Computed values

compound, symmetry, system, method, remark, result
gaseous AlMe2(NEtMe), -, name: (ethylmethylamido)dimethylaluminium, r²SCAN-D4//ωB97X-D3(BJ), not checked against measurements, adiabatic ionization energy (AIE) 7.34 eV
the reaction MoH* + H* → Mo* + H2* on Si-terminated Mo3Si(110), -, -, RPBE//rev-vdW-DF2, this method puts whole depositions too far uphill, reaction energy with each species adsorbed separately 0.06 eV
hexagonal La2O3, P-3m1, Sn on La's site, hybrid DFT (HSE06), -, "nearest-neighbour Sn–O distance, charge state +1 2.11 Å; distance of the Sn atom from the lattice site, charge +1 0.24 Å; nearest-neighbour Sn–O distance, charge state -1 2.18 Å; distance of the Sn atom from the lattice site, charge -1 0.15 Å"
gas-phase dissociation PhNMe2 → Ph + NMe2, -, "parent molecule: N,N-dimethylaniline", r²SCAN-D4//ωB97X-D3(BJ), not checked against measurements, D_0 3.65 eV
β-silicon nitride, -, "missing Si atom, net spin moment: 1 μB for charge -3, 0 μB for charge -4", HISS, an unsure charge correction, mass-weighted atomic displacement between the relaxed -3 and -4 charge states 1.19 amu^½ Å; maximum atomic displacement between charge states -3 and -4 0.14 Å
bare TiN(100), -, "bis(tert-butylimido)bis(dimethylamido)molybdenum adsorbed on a full inhibitor layer of butanal (bound by butanal → C4H7O* + ½ H2; 5.6 per nm²), 1.78 nm² cell", r²SCAN+rVV10, its electronic state is in doubt, "closest C···H contact, C of the molecule to H of an inhibitor 2.62 Å; height of the precursor Mo atom above the topmost heavy atom of the undisturbed layer 2.6 Å; Bader net charge of the adsorbate 0.01 e"
clean Mo(110) surface, -, "reaction Mo(CO)6 → Mo(CO)5* + CO* at a full inhibitor layer of C6H6 (bound by C6H6 → C6H5* + ½ H2; 2.6 per nm²), less one molecule per cell,, 1.54 nm² supercell, gas pressure 10 Pa", transition-state theory on r²SCAN+rVV10, not checked against measurements; no saddle was found; the products lie above the transition state; with estimated vibrations, "log10 of the site-normalized forward reaction rate in s⁻¹ at 250 °C, treating the reaction as irreversible 4.2"
α-AlF3(01-12) at the pentacoordinated surface site, -, "ligand transfer F* + GaCl3 → Cl* + GaFCl2, which hands Cl to a top Al atom (originally bonded to 5 F), cell area 1.92 nm²", r²SCAN+rVV10, the ligand ends on another atom, "ΔE_ZPE for the reaction, from isolated reactants to isolated products -0.01 eV"
(-111)-oriented monoclinic HfO2 after surface hydroxylation (2.3 × 10¹⁴ terminal and 2.3 × 10¹⁴ bridging OH groups/cm²), -, "surface O atom (bonded to 2 Hf, and to Al of the adsorbate; accepting an H bond from O; 0.6 Å below the adsorbate-free surface's top heavy atom) beside intact adsorbed AlEt3, at a coverage of 0.76/nm²", r²SCAN ΔSCF on r²SCAN+rVV10 geometries, "its lab check passed, but had no case like this; a bond of the surface opens", binding energy E_b of the oxygen 1s level with respect to the vacuum level of the surface without adsorbates (calibrated to one measured line) 535.32 eV; O 1s BE shift from the substrate signal 0.12 eV; O 1s initial-state shift vs. the substrate line -0.19 eV; final-state contribution to the O 1s core-level shift relative to the substrate peak 0.31 eV
"3rd TS of Ga-As scission in GaAs wet etching (etchant HBr, water solvent, cluster model Ga(OH)2(H2O)-AsH2)", -, "3 further explicit waters, etchant at 1 mol/L, its parts already together, a path on which the metal first binds the new group; at this point: Ga-As breaks", B3LYP-D4/C-PCM, -, Ga(central)–As(leaving) bond length 3.002 Å; absolute value of the imaginary frequency 44 cm-1
SiH2(CH3)2* dissociation to SiH(CH3)2* + H* at the (111) surface of copper, -, -, harmonic transition-state theory on RPBE//rev-vdW-DF2, "the reactant is unbound in this method, so this means little", log10 k_fwd (s⁻¹) at 200 °C 11.8; log10 k_fwd (s⁻¹) at 300 °C 12.0; log10 k_fwd (s⁻¹) at 400 °C 12.1
the reaction SiH2Cl2* → SiH2Cl* + Cl* on Si-terminated C54-TiSi2(111) precovered with 10.3 Cl per nm², -, 1.36 nm² cell, RPBE//rev-vdW-DF2, "the layer has a lower arrangement that the search missed; the surface itself rearranges; counts from the reactant's rearranged layer; may include a further rebuilding of the surface; only an estimate, as no saddle converged; it binds differently on the clean surface; the clean surface's value is doubtful", "change in apparent activation energy relative to the clean surface, both measured from the gas phase 3.80 eV"
Cu(dmap)2 adsorbed on Al-terminated θ-CuAl2(001) precovered with 21.9 Cu per nm², -, "1.83 nm² cell, dmap: 1-dimethylamino-2-propoxide", rev-vdW-DF2, this method missed its lab check on clean surfaces; the surface itself rearranges; a bond is so stretched that an adsorbate may be little more than its pieces; the layer has a lower arrangement that the search missed; the layer is metastable; it binds differently on the clean surface, change in adsorption energy relative to the clean surface (positive = weaker binding) 0.40 eV
"ZrO2 in the polar orthorhombic Pca2_1 structure with La replacing 3.12% and Ga replacing 3.12% of the cations, charge-balanced by vacancies on 1.56% of the O sites", -, "fully relaxed at zero stress, one Zr30LaGaO63 special quasirandom structure, uniform switching path that exchanges the polar and spacer layers", r²SCAN+rVV10, -, mean anion–cation relative displacement 0.520 Å; path-averaged effective charge of an anion -1.97 e
pair of neutral Si and Sb atoms in vacuum, -, "lowest-lying state found, central collision (b = 0), energy in the centre-of-mass frame", scalar-relativistic MP2, not checked against measurements, r_min(E = 1 eV) 1.810 Å; r_min(E = 3 eV) 1.727 Å; r_min(E = 10 eV) 1.563 Å; r_min(E = 30 eV) 1.330 Å; r_min(E = 100 eV) 1.035 Å; r_min(E = 300 eV) 0.796 Å
"clean strained Ge(001)-(2×1), ε_∥ = −3.0%", -, "reaction PH3(g) → PH2* + H* (dissociative adsorption) at the two atoms of one dimer (bare Ge and bare Ge), surface supercell of 2.41 nm²", rev-vdW-DF2//r²SCAN+rVV10, not checked against measurements, "adsorption energy before reaction (negative if bound) -0.82 eV; energy of reaction, from isolated reactants to product -1.16 eV"